DFT results

rev-vdW-DF2 run on Si₂H₆* + I* → SiH₃SiH₂* + HI* on Si-terminated Mo₃Si(110) (remark: this method missed its lab check; an adsorbate has partly split) finished: E_act vs. separately adsorbed reactants = 1.49 eV
rev-vdW-DF2 run on reaction Ni(Me-amd)2* + H* → Ni(Me-amd)* + HMe-amd* on Al/Ni-terminated NiAl(110), HMe-amd: N,N'-dimethylacetamidine, Me-amd: N,N'-dimethylacetamidinate (remark: this method missed its lab check; the saddle is only one stage's, and another may be higher; DFT didn't follow the whole path) finished: E_act vs. separately adsorbed reactants = 1.16 eV
RPBE//rev-vdW-DF2 run on reaction Ti(N(CH3)2)2(CH3)Cl* + H* → Ti(N(CH3)2)2Cl* + CH4* on Al-terminated Al3Ti(110) finished: E_act vs. separately adsorbed reactants = 0.58 eV
RPBE//rev-vdW-DF2 run on elementary step (CH₃)₃CNH₂* + O* → CH₃C(CH₂)(CH₃)NH₂* + OH* on Mo(110) finished: E_act vs. separately adsorbed reactants = 1.75 eV
rev-vdW-DF2 run on conversion of surface-bound CH₃CH₂OH and N(CH₃)₂ into surface-bound HN(CH₃)₂ and CH₃CH₂O on W(110) (remark: this method missed its lab check) finished: E_act vs. separately adsorbed reactants = 0.46 eV
rev-vdW-DF2 run on elementary step RuCl₄* + Si* → RuCl₃* + SiCl* on Ru(0001) (remark: this method missed its lab check; close to its periodic image, so may depend on the cell's size) finished: E_act vs. separately adsorbed reactants = 0.92 eV
optB88-vdW//rev-vdW-DF2 run on elementary step CH₃N(CH₃)CHCHN(CH₃)CH₃* + O* → CH₃N(CH₃)CHCN(CH₃)CH₃* + OH* on Co(0001) (remark: the same calculation in rev-vdW-DF2 missed its lab check) finished: E_act vs. separately adsorbed reactants = 0.96 eV
rev-vdW-DF2 run on TaI* + H* → Ta* + HI* on Al₃Ta (110), Al-terminated surface (remark: this method missed its lab check; a lower minimum lies just before the saddle) finished: E_act vs. separately adsorbed reactants = 2.08 eV
RPBE//rev-vdW-DF2 run on the reaction IrCp(CO)2* + H* → Ir(CO)2* + CpH* on Al/Ir-terminated IrAl(110) (remark: a much lower path may exist; DFT didn't follow the whole path) finished: E_act vs. separately adsorbed reactants = 1.87 eV
optB88-vdW//rev-vdW-DF2 run on Ta(CH₃)₂* + H* → Ta(CH₃)* + CH₄* on Si-terminated TaSi₂(101̄2) (remark: the same calculation in rev-vdW-DF2 missed its lab check) finished: E_act vs. separately adsorbed reactants = 0.77 eV
optB88-vdW//rev-vdW-DF2 run on conversion of adsorbed NbBr₅ and adsorbed SiH₃ into adsorbed NbBr₄ and adsorbed SiH₃Br on Si-terminated NbSi₂(101̄2) (remark: the same calculation in rev-vdW-DF2 missed its lab check; the surface itself rearranges; the barrier may be too low, as DFT didn't follow the whole path) finished: E_act vs. separately adsorbed reactants = 1.02 eV
RPBE//rev-vdW-DF2 run on *Si₂H₆ + *Cl → *SiH₃SiH₂ + *HCl on MoSi₂(101̄1) (hexagonal, Si-terminated) finished: E_act vs. separately adsorbed reactants = 1.69 eV
r2SCAN+rVV10//rev-vdW-DF2 run on reaction Ru(acac)2* + H* → Ru(acac)* + Hacac* on Al-terminated RuAl(100), Hacac: acetylacetone (enol), acac: acetylacetonate (remark: the same calculation in rev-vdW-DF2 missed its lab check; only an estimate, as no saddle converged) finished: E_act vs. separately adsorbed reactants = 2.16 eV
optB88-vdW//rev-vdW-DF2 run on reaction HCl* + O* → OH* + Cl* on Ni/Si-terminated NiSi(010) (axes b < a < c) (remark: the same calculation in rev-vdW-DF2 missed its lab check; the top lies below the separated reactants or products) finished: E_act vs. separately adsorbed reactants = -0.01 eV
RPBE//rev-vdW-DF2 run on the reaction Al(CH3)3* + RhCl(CO)2* → Al(CH3)3Cl* + Rh(CO)2* on Al/Rh-terminated RhAl(110) finished: E_act vs. separately adsorbed reactants = 0.40 eV
r2SCAN+rVV10//rev-vdW-DF2 run on the reaction TiH(N(CH3)2)2Cl* + H* → Ti(N(CH3)2)2Cl* + H2* on Al-terminated γ-TiAl(110) (remark: the same calculation in rev-vdW-DF2 missed its lab check; the saddle is only one stage's, and another may be higher; DFT didn't follow the whole path; the slab's lower magnetic state isn't used) finished: E_act vs. separately adsorbed reactants = 1.43 eV
RPBE//rev-vdW-DF2 run on the reaction Rh(chd)* + O* → Rh* + cyclo[CH(O)CHCH2CH2CHCH]* on Rh(211), chd: 1,3-cyclohexadiene (remark: the barrier may be too low, as DFT didn't follow the whole path) finished: E_act vs. separately adsorbed reactants = 2.89 eV
RPBE//rev-vdW-DF2 run on Ti(CH₃)(NH)Cl₃* + H* → Ti(NH)Cl₃* + CH₄* on TiN(100) (N/Ti termination) finished: E_act vs. separately adsorbed reactants = 1.10 eV
RPBE//rev-vdW-DF2 run on reaction between surface-bound TaF₂ and one hydrogen adatom to give TaF and HF, both adsorbed, on the N-terminated (101̄1) face of epsilon-phase TaN (remark: freeing the products takes more than this barrier; only an estimate, as no saddle converged; a reactant or product has no intact minimum) finished: E_act vs. separately adsorbed reactants = 2.52 eV
RPBE//rev-vdW-DF2 run on reaction TiCpCl3* + SiH3* → TiCpCl2* + SiH3Cl* on Si-terminated TiSi(210) (axes b < c < a) finished: E_act vs. separately adsorbed reactants = 0.24 eV
rev-vdW-DF2 run on elementary step CH₃C(O)CHCHCHCH* + O* → CH₃C(O)CHCCHCH* + OH* on Ir(111) (remark: this method missed its lab check) finished: E_act vs. separately adsorbed reactants = 1.43 eV
r2SCAN+rVV10//rev-vdW-DF2 run on the reaction MoO(NH)(OH)* + H* → MoO(NH)* + H2O* on Mo/N-terminated β-Mo2N(001) (remark: the same calculation in rev-vdW-DF2 missed its lab check) finished: E_act vs. separately adsorbed reactants = 1.35 eV
optB88-vdW//rev-vdW-DF2 run on reaction SiN(CH3)2* + H* → HN(CH3)2* + Si* on Si-terminated C49-TiSi2(021) (axes a < c < b) (remark: the same calculation in rev-vdW-DF2 missed its lab check; the saddle is only one stage's, and another may be higher; DFT didn't follow the whole path) finished: E_act vs. separately adsorbed reactants = 1.27 eV
rev-vdW-DF2 run on Sc(C₂H₅)Cl₂* + H* → ScCl₂* + C₂H₆* on Al₃Sc(111) (Al/Sc termination) (remark: this method missed its lab check) finished: E_act vs. separately adsorbed reactants = 1.30 eV